Simulation summary

We ran LDA on neutral V_Ge (site 1 of 3) in SnGe5Te6 (#6) (relative to the pure elements, supercell of 24 atoms) (remark: doubtful) and found that its defect formation enthalpy ΔH_f is 0.61 eV. We ran r²SCAN on neutral V_Sb (site 1 of 3) in Cu11Sb3 (#6) (in the copper-rich limit, using a cell of 28 atoms) and found that its defect formation enthalpy ΔH_f is 1.58 eV. When HfZrTiNi4As3P (#6) is calculated with r²SCAN, the average volume per atom is 15.1 A^3/atom. When Co2PtNi2Al5 (#123) is calculated with PBEsol, the C33 is 219.5 GPa, the C44 is 122.9 GPa, the polycrystalline Poisson's ratio ν (Hill average) is 0.303, the speed of sound (longitudinal, polycrystalline) is 6.215 km/s, the polycrystalline shear wave velocity is 3.302 km/s and the Debye temperature from elastic constants is 479.1 K. We ran HSE06 on the (110) surface plane of TaW (#227) (9.1 Å thick film) and found that its work function φ is 4.90 eV. We ran r2SCAN+D3(BJ)-ATM on neutral V_Mg in MgZn2S2Te (#156) (54-atom host supercell) (remark: doubtful: the moment doesn't fit the electron count, so bands are partly filled on this k-mesh) and found that its cell spin magnetic moment is 0.828 μ_B and its maximum site-projected spin moment is 0.067 μ_B. We ran SOGGA11 on Na_Ga in zincblende GaAs (on 1 of 16 sublattice sites) (remark: doubtful: the moment doesn't fit the electron count, so bands are partly filled on this k-mesh) and found that its cell spin magnetic moment is 0.889 μ_B and its maximum site-projected spin moment is 0.059 μ_B. We ran r2SCAN+D3(BJ)-ATM on neutral Sn_Pd (site 4 of 5) in Pd12Sn3Bi (#123) (32-atom host supercell) and found that its density of states within about 0.4 eV of the Fermi energy is 0.444 states/eV per atom. When the (100) surface plane of Ir2Si (#62) (5.3 Å thick film) is calculated with r²SCAN, the γ_surf is 2.40 J/m^2. When neutral Nb_In in NbV4In (#216) (24-atom host supercell) is calculated with PBEsol, the density of states within about 0.4 eV of the Fermi energy is 1.168 states/eV per atom. We ran r²SCAN on Cs2ZnCl4F (#123) and found that its average volume per atom is 31.2 A^3/atom. We ran r²SCAN on Mg2Zn3Al2 (#12) and found that its cell parameter a is 9.155 Å, its lattice constant b is 4.090 Å, its c-axis length is 6.327 Å, its crystallographic density D_x is 4.233 g/cm3, its nearest-neighbor distance averaged over all atoms is 2.766 Å and its lattice angle β of the conventional cell is 98.40 deg. We ran r2SCAN+D3(BJ)-ATM on a neutral O interstitial in K2SrThSe4 (P2/m) (32-atom cell, from the pure elements) and found that its defect formation enthalpy ΔH_f is -1.37 eV. We ran r²SCAN on Li3PTe4 (#31) (remark: doubtful) and found that its static k value is 8.1. When Sr_Ba in Ba2Au4AlGe3 (#115) (12.5% Sr doping) is calculated with HSE06, the density of states within about 0.4 eV of the Fermi energy is 0.367 states/eV per atom. When PtNi2Cu5 (#139) is calculated with MACE-MPA-0 (machine-learned potential), the bulk modulus B is 162 GPa. We ran r²SCAN on neutral V_Pt (next to 6 Fe and 6 Ni) in Fe4Pt3Ni5 (#38) (24-atom host supercell) and found that its mean outward relaxation of the nearest neighbours around the defect is -0.040 Å and its largest atomic shift in the host crystal is 0.059 Å. We ran r²SCAN on the (100) surface plane of Li2MgTiO4 (#119) (6.0 Å thick film) and found that its γ_surf is 0.96 J/m^2. When neutral V_Y in Mg2YBiO6 (#146) (40-atom host supercell) is calculated with PBEsol, the cell spin magnetic moment is 3 μ_B and the maximum site-projected spin moment is 0.547 μ_B. We ran r²SCAN on the (010) surface plane of TiMo (#59) (7.9 Å thick film) and found that its work function φ is 3.46 eV. When the (110) surface plane of Pd3Ni7 (#12) (10.4 Å thick film) is calculated with HSE03, the work function φ is 4.26 eV. We ran PBEsol on Ru_Ta in Ta2Si (#140) (on 1 of 16 sublattice sites) and found that its substitution energy is 0.42 eV. When the (101) surface plane of SrLa4 (#139) (11.0 Å thick film) is calculated with PET-OMat-S (machine-learned potential), the γ_surf is 0.58 J/m^2. When Ba_La in NP-LaPdSn (on 1 of 8 sublattice sites) is calculated with HSE06, the substitution energy is 1.16 eV.